amorphous SiO2 with 4.1 OH per nm², tricarbonyl(2,3-dimethylbutadiene)ruthenium adsorbed on a full inhibitor layer of (dimethylamino)trimethylsilane (bound by SiMe3(NMe2) + H* → SiC3H9* + C2H7N; 2.8 per nm²), less one molecule per cell,, 1.45 nm² cell by transition-state theory on r2SCAN+rVV10 (remark: not checked against measurements; one patch of a glass that a learned potential made; the slab has a lower form; with estimated vibrations) → log10 of the rate constant for non-dissociative desorption in s⁻¹ at 150 °C 12.0
bare Ru(0001) slab, tetrakis(dimethylamido)titanium adsorbed on a full inhibitor layer of acetic acid (bound by AcOH → C2H3O2* + ½ H2; 7.6 per nm²), less one molecule per cell,, 1.57 nm² cell by transition-state theory on optB88-vdW//r2SCAN+rVV10 (remark: not checked against measurements; with estimated vibrations) → log10 of the rate constant for non-dissociative desorption in s⁻¹ at 150 °C 11.2, log10 of the rate constant for non-dissociative desorption in s⁻¹ at 250 °C 12.7
amorphous Al$_{2}$O$_{3}$ film surface with an areal OH density of 7.2/nm², H2 adsorbed on a full inhibitor layer of hexamethyldisilazane (bound by SiMe3(NHSiMe3) + H* → SiC3H9* + SiC3H11N; 2.7 per nm²), 1.11 nm² cell by transition-state theory on ωB97M-V//r2SCAN+rVV10 (remark: r2SCAN+rVV10 missed its lab check on layers' densities and losses; one patch of a glass that a learned potential made; the slab has a lower form) → log10 of the rate constant for non-dissociative desorption in s⁻¹ at 450 °C 13.1
bare W(110) slab, H2 adsorbed on a full inhibitor layer of acetylacetone (enol) (bound by Hacac → C5H7O2* + ½ H2; 2.7 per nm²), 1.48 nm² cell by transition-state theory on optB88-vdW//r2SCAN+rVV10 (remark: r2SCAN+rVV10 missed its lab check on layers' densities and losses) → log10 of the rate constant for non-dissociative desorption in s⁻¹ at 150 °C 12.6, log10 of the rate constant for non-dissociative desorption in s⁻¹ at 250 °C 12.5, log10 of the rate constant for non-dissociative desorption in s⁻¹ at 350 °C 12.5, log10 of the rate constant for non-dissociative desorption in s⁻¹ at 450 °C 12.4
silicon (100) surface, 2×1 dimer reconstruction, with one hydrogen atom on each dimer atom, PCl3 adsorbed, 1.18 nm² cell by transition-state theory on optB88-vdW//r2SCAN+rVV10 (remark: not checked against measurements) → log10 of the rate constant for non-dissociative desorption in s⁻¹ at 150 °C 12.0, log10 of the rate constant for non-dissociative desorption in s⁻¹ at 250 °C 12.7
bare Mo(110) slab, bis(diethylamino)silane adsorbed on a full inhibitor layer of butanethiol (bound by BuSH → C4H9S* + ½ H2; 5.9 per nm²), 1.54 nm² cell by transition-state theory on optB88-vdW//r2SCAN+rVV10 (remark: not checked against measurements; with estimated vibrations) → log10 of the rate constant for non-dissociative desorption in s⁻¹ at 150 °C 11.7
AlN(0001) with 3/4 ML NH$_{2}$ and 1/4 ML NH$_{3}$ on the top-layer Al atoms, (cyclopentadienyl)trimethoxohafnium adsorbed, 1.00 nm² cell by transition-state theory on HSE06-D3(BJ)//r2SCAN+rVV10 (remark: not checked against measurements; the polar slab has an unscreened field) → log10 of the rate constant for non-dissociative desorption in s⁻¹ at 150 °C 12.3
amorphous HfO$_{2}$ film surface with an areal OH density of 6.7/nm², H2 adsorbed on a full inhibitor layer of bis(dimethylamino)dimethylsilane (bound by SiMe2(NMe2)2 + H* → SiC4H12N* + C2H7N; 1.7 per nm²), 1.19 nm² cell by transition-state theory on ωB97M-V//r2SCAN+rVV10 (remark: r2SCAN+rVV10 missed its lab check on layers' densities and losses; one patch of a glass that a learned potential made) → log10 of the rate constant for non-dissociative desorption in s⁻¹ at 150 °C 12.2, log10 of the rate constant for non-dissociative desorption in s⁻¹ at 250 °C 12.2, log10 of the rate constant for non-dissociative desorption in s⁻¹ at 350 °C 12.1, log10 of the rate constant for non-dissociative desorption in s⁻¹ at 450 °C 12.1
clean TiN(100), tricarbonyl(2,3-dimethylbutadiene)ruthenium adsorbed on a full inhibitor layer of ethanol (bound by EtOH → C2H5O* + ½ H2; 6.7 per nm²), less one molecule per cell,, 1.78 nm² cell by transition-state theory on optB88-vdW//r2SCAN+rVV10 (remark: not checked against measurements; its electronic state is in doubt; with estimated vibrations) → log10 of the rate constant for non-dissociative desorption in s⁻¹ at 150 °C 10.5, log10 of the rate constant for non-dissociative desorption in s⁻¹ at 250 °C 12.0, log10 of the rate constant for non-dissociative desorption in s⁻¹ at 350 °C 13.1
β-Si3N4(0001) with 6.0 OH and 6.0 NH per nm², carrying the product of O-H* + MoO2(acac)2 → O-MoO2(acac)* + Hacac, H2 adsorbed, 1.50 nm² cell by transition-state theory on ωB97M-V//r2SCAN+rVV10 (remark: not checked against measurements; the slab has a lower form) → log10 of the rate constant for non-dissociative desorption in s⁻¹ at 150 °C 12.7, log10 of the rate constant for non-dissociative desorption in s⁻¹ at 250 °C 12.6, log10 of the rate constant for non-dissociative desorption in s⁻¹ at 350 °C 12.5, log10 of the rate constant for non-dissociative desorption in s⁻¹ at 450 °C 12.4
amorphous TiO2 with 4.1 OH per nm², carrying the product of O-H* + MoF6 → O-MoF5* + HF (with that O pulled off the surface in the product's settled form), H2 adsorbed, 1.46 nm² cell by transition-state theory on optB88-vdW//r2SCAN+rVV10 (remark: not checked against measurements; one patch of a glass that a learned potential made; the precursor's own reaction is doubtful; the reference surface relaxed to a lower form) → log10 of the rate constant for non-dissociative desorption in s⁻¹ at 150 °C 12.2, log10 of the rate constant for non-dissociative desorption in s⁻¹ at 250 °C 12.1, log10 of the rate constant for non-dissociative desorption in s⁻¹ at 350 °C 12.0, log10 of the rate constant for non-dissociative desorption in s⁻¹ at 450 °C 11.9
wurtzite-type CoO(0001) surface with a bridging OH coverage of 5.7 nm⁻² (model of the native oxide of Co), tetrakis(dimethylamido)hafnium adsorbed on a full inhibitor layer of acetylacetone (enol) (bound by Hacac + OH* → C5H7O2* + H2O; 2.8 per nm²), 1.40 nm² cell by transition-state theory on rev-vdW-DF2//r2SCAN+rVV10 (remark: not checked against measurements; this method nearly closes the oxide's gap; with estimated vibrations) → log10 of the rate constant for non-dissociative desorption in s⁻¹ at 150 °C 12.9
Si0.5Ge0.5(100)-(2×1), with one H on each dimer atom, tricarbonyl(trimethylenemethane)ruthenium adsorbed, 1.22 nm² cell by transition-state theory on ωB97M-V//r2SCAN+rVV10 (remark: not checked against measurements; one random arrangement of the alloy) → log10 of the rate constant for non-dissociative desorption in s⁻¹ at 150 °C 11.9, log10 of the rate constant for non-dissociative desorption in s⁻¹ at 250 °C 12.9
Cu$_{2}$O(100) with 5.6 bridging OH per 100 Å² (model for the native oxide on copper), tricarbonyl(trimethylenemethane)ruthenium adsorbed on a full inhibitor layer of butanethiol (bound by BuSH + OH* → C4H9S* + H2O; 5.6 per nm²), less one molecule per cell,, 1.43 nm² cell by transition-state theory on HSE06-D3(BJ)//r2SCAN+rVV10 (remark: not checked against measurements; with estimated vibrations) → log10 of the rate constant for non-dissociative desorption in s⁻¹ at 150 °C 12.5
bare Cu(111) slab, bis(ethylcyclopentadienyl)ruthenium adsorbed on a full inhibitor layer of ethanol (bound by EtOH → C2H5O* + ½ H2; 4.7 per nm²), 1.48 nm² cell by transition-state theory on optB88-vdW//r2SCAN+rVV10 (remark: not checked against measurements; with estimated vibrations) → log10 of the rate constant for non-dissociative desorption in s⁻¹ at 150 °C 10.7, log10 of the rate constant for non-dissociative desorption in s⁻¹ at 250 °C 12.1, log10 of the rate constant for non-dissociative desorption in s⁻¹ at 350 °C 13.1
amorphous Ta$_{2}$O$_{5}$ film surface with an areal OH density of 4.7/nm², tetrakis(dimethylamido)hafnium adsorbed on a full inhibitor layer of acetic acid (bound by AcOH + OH* → C2H3O2* + H2O; 3.9 per nm²), 1.27 nm² cell by transition-state theory on HSE06-D3(BJ)//r2SCAN+rVV10 (remark: not checked against measurements; one patch of a glass that a learned potential made; the slab has a lower form; with estimated vibrations) → log10 of the rate constant for non-dissociative desorption in s⁻¹ at 150 °C 12.9
hydroxylated monoclinic ZrO2(-111), with 4.5 bridging OH per nm², H2 adsorbed on a full inhibitor layer of aniline (bound by aniline + OH* → C6H6N* + H2O; 2.3 per nm²), 1.33 nm² cell by transition-state theory on HSE06-D3(BJ)//r2SCAN+rVV10 (remark: r2SCAN+rVV10 missed its lab check on layers' densities and losses) → log10 of the rate constant for non-dissociative desorption in s⁻¹ at 150 °C 12.8, log10 of the rate constant for non-dissociative desorption in s⁻¹ at 250 °C 12.8, log10 of the rate constant for non-dissociative desorption in s⁻¹ at 350 °C 12.9, log10 of the rate constant for non-dissociative desorption in s⁻¹ at 450 °C 12.9